We ran GGA-PBEsol on Pd substituting for Rh (site 4 of 4) in W2Rh9Zn (P4/mmm) (11.1% Pd) and found that its density of states within about 0.4 eV of the Fermi level is 0.765 states/eV per atom. We ran HSE on Bi2InO4Sc3 (Amm2) and found that its formation energy is -2.2 eV per atom. We ran PBEsol+DMFT on a Hf atom occupying a Ta lattice site (Hf_Ta) in Co5MoPtTa (Amm2) (substituted fraction x = 1/4) and found that its largest lasting moment of a d shell in the paramagnet is 0.355 μB and its largest instantaneous moment of a d shell is 1.789 μB. We ran GGA-PBEsol on a (11-20)-oriented BiCsSTe surface (R3m) (6.5-Å-thick slab) and found that its theoretical band gap is 1.1 eV.